Computed values

## a free-standing (101) film of 8 cation layers cut from polar orthorhombic (Pca21) HfO2, polar axis c, with 3 H2O taken up on each face and 1 × (H⁺ taken off on the positive face and H⁺ added on the negative face) per 36 Å² cell
one-shot HSE06 on r2SCAN+rVV10 orbitals and geometries results
remark: not checked against measurements; the bare film is only metastable
energy change from the bare film (per cell, taking up H2O, negative if favorable): -9.073 eV